Simulation summary

* ZnCuPt₂(110) slab [Fm3̄m, #225], 6.4 Å thick: PBEsol electronic density of states near the Fermi level (within about 0.2 eV) 0.520 states/eV per atom
* wurtzite MgO [P63mc], (10-10) surface, 5.7 Å film: LDA (remark: doubtful: it includes the strain energy of another functional's geometry) surface energy per unit area 1.5 J m⁻²; vs observed: MgO (Fm-3m): mean surface energy = 1.04 J/m² (total surface energy, extrapolated to 0 K, heat of solution)
* 3C-SiC [F-43m], (110) surface, 6.2 Å film, hydrogen-capped: PBEsol centre-to-centre vertical distance between the film's highest and lowest atoms other than hydrogen 4.596 Å, minimum interatomic distance excluding H atoms 1.867 Å
* Zr₂N₂ClBr, Ta_Zr defect (site 1 of 2) in a sheet, 1-in-8 replacement: PW91 (remark: doubtful: the moment doesn't fit the electron count, so bands are partly filled on this k-mesh) total spin moment m_s of the cell 0.555 Bohr magnetons, maximum site-projected spin moment 0.070 Bohr magnetons
* Ge₇Sn₃ [Imm2, #44]: PBE volume per atom 28 Å³/atom
* SnCdSb₂ [R3m, #160], In_Cd defect, 1-in-7 replacement: rSCAN (remark: doubtful: it includes the strain energy of another functional's geometry) energy of substitution -0.3 eV
* ZnCd₂STe₂ [P3m1, #156], In_Zn defect, 1-in-4 replacement: PBEsol cell length a 4.369 Å, unit-cell parameter c 10.71 Å, average nearest-neighbor distance at the 4-coordinate dopant site 2.830 Å, relative change in mean atomic volume 3.121 %
* C49 ZrSi₂(001) slab, 7.4 Å thick: LDA work function Φ 4.5 eV; vs observed: ZrSi2 (Cmcm): work function = 3.95 eV
* InSc₄N₅ [Immm, #71]: LDA harmonic mean of the directional hole effective masses 0.459 m0
* K2ClBr [R-3m]: HSE06 calculated E_gap 5.7 eV
* NiRuGe₂ [P2₁, #4]: AM05 (remark: doubtful) electronic density of states near the Fermi level (within about 0.2 eV) 0.206 states/eV per atom
* Ag4CaCdN2I2 [I4/mmm]: PBEsol electronic density of states near the Fermi level (within about 0.4 eV) 0.032 states/eV per atom, G_Hill 22.19 GPa, VRH Young's modulus 61.00 GPa, ω_max(Γ) of the simulation cell 423.9 cm⁻¹